Computed values

HSE run on AuInBi (space group P63mc) finished: density of states N(E) averaged over approximately E_F ± 0.2 eV = 0.397 states/eV per atom
r²SCAN+rVV10 run on VCl2I (space group Amm2), Hf substituting for V, 1 in 8 finished: electron spin polarization in an energy window around E_F = 99.37 %, total spin moment m_s of the cell = 15 μ_B, largest local magnetic moment (spin contribution) = 2.171 μ_B